DFT results

Q: What does r2SCAN meta-GGA give for V2Co2Zn (P4/mbm, tetragonal)?
A: The spectral reflectance R(λ) at 450 nm is 60 %, the spectral reflectance R(λ) at 550 nm is 60 %, the spectral reflectance R(λ) at 633 nm is 62 % and the spectral reflectance R(λ) at 650 nm is 63 %.

Task: estimate the r2SCAN meta-GGA result for LaAgIn6 (Cmmm, orthorhombic).
Answer: ε_2^inter(0.5 eV) 129, ε_2^inter(0.75 eV) 101, ε_2^inter(1 eV) 66, ε_2^inter(1.25 eV) 46, ε_2^inter(1.5 eV) 44 and ε_2^inter(2 eV) 21

Task: estimate the r²SCAN+rVV10 result for ZnCN3H6I3 (P1, triclinic).
Answer: energy above the hull (EAH) 18 meV per atom, energy of cohesion 3.45 eV per atom, density 3.38 g/cm^3 and E_form (SOC) -0.435 eV per atom

Q: What does r²SCAN+rVV10 give for (C6H4S4)(C6O2I4) (P-1, triclinic)?
A: The energy above the hull (EAH) is 385 meV per atom, the energy of cohesion is 4.69 eV per atom, the density is 3.12 g/cm^3 and the E_form (SOC) is 0.141 eV per atom.

Task: estimate the r²SCAN+U result for Y3VO5(OH)3 (P2_1/m, monoclinic).
Answer: net magnetic moment μ 0.07 μ_B/atom

Q: What does r2SCAN meta-GGA give for La3Zn3Ga8 (C2/m, monoclinic)?
A: The maximum ρλ over the transport axes is 28.9 ×10⁻¹⁶ Ω m².

Q: What does r²SCAN+rVV10 shifted to the HSE06 gap give for C6H8N2O3S (P21/c)?
A: The index of refraction for b-polarized light (589 nm) is 1.68, the index of refraction at 589 nm along a principal axis tilted 28° from a is 1.74 and the 589 nm refractive index for polarization 32° off the c-axis is 2.00.

Q: What does r2SCAN meta-GGA give for Zn2Ge2AsP3 (C2, monoclinic)?
A: The elastic tensor component C11 is 150 GPa, the elastic tensor component C12 is 56.6 GPa, the elastic tensor component C13 is 36.5 GPa, the elastic tensor component C22 is 129 GPa, the elastic tensor component C23 is 55.9 GPa and the elastic tensor component C33 is 149 GPa.